Simulation summary

1. ScRbTe$_2$ (space group P$\bar{3}$m1): MS2 theoretical band gap 1.2 eV
2. Ga$_2$Cu$_2$Se$_3$Te (space group C2), +1.2% shear strain between [100] and [010]: GGA-PBEsol (remark: doubtful: the gap is so narrow that the bands may be crossed or inverted) theoretical band gap 0.1 eV